Within DFT (r2SCAN), the (102) face of LiCu$_2$TaSe$_4$ (No. 111) is found to have a surface energy of 0.39 J/m². Within DFT (r2SCAN), the (10-14) face of HfTiN$_2$ (No. 166) is found to have a surface energy of 1.56 J/m². The (211) face of cubic pyrochlore calcium pyroniobate was studied in DFT (r2SCAN), where its surface energy equals 1.74 J/m². Within DFT (r2SCAN), the (010) face of MgNi$_2$Sn$_2$ (No. 59) (no spin) is found to have a surface energy of 0.97 J/m². The (13-3) face of CuBeGaSe$_3$ (No. 9) was studied in DFT (r2SCAN), where its surface energy equals 0.45 J/m². Within r²SCAN+rVV10, the (101) surface of AgCuZnSnTe4 (I-4) is found to have a surface energy of 0.45 J/m². Within r²SCAN+rVV10, the (110) surface of AuCu3-type ThSn3 (Pm-3m) is found to have a surface energy of 0.98 J/m². Within r²SCAN+rVV10, the (331) face of Rb$_2$HgAsI$_6$ (No. 225) is found to have a surface energy of 0.21 J/m². Within DFT (r2SCAN), the (110) face of ZnBeO$_2$ (No. 33) is found to have a surface energy of 1.33 J/m². Within DFT-PBEsol, the (21-31) face of Hf$_2$NiGa$_3$ (No. 166) (no spin) is found to have a surface energy of 1.92 J/m². The (211) face of aluminum antimonide was studied in DFT (r2SCAN) (remark: may be polar), where its surface energy equals 0.90 J/m². Within DFT (r2SCAN), the (110) face of Mg$_2$WO$_5$ (No. 63) is found to have a surface energy of 0.73 J/m².